DFT results

DFT-r2SCAN run on Zn2Ge2AsP3 [C2], temperature: 300, carriers: electrons, doping: 19 finished: AMSET peak σS² along the most favourable axis divided by σS² along the least favourable axis at equal n-type doping and 300 K = 1.2, conduction-band deformation potential = 3.4 eV, high-frequency dielectric constant used as input to AMSET = 11.2, static relative permittivity supplied to AMSET = 12.8, effective energy of the polar optical phonons = 42 meV, longitudinal modulus M passed to AMSET = 150 GPa
TASK run on CuHg2InS4 [Pmn21] finished: theoretical band gap Eg = 0.5 eV
DFT-HSE06 run on Zr2Mg3O7 [Cmcm] finished: theoretical band gap Eg = 4.6 eV
DFT-HSE06 run on SnZr3O8 [P-1] finished: theoretical band gap Eg = 4.9 eV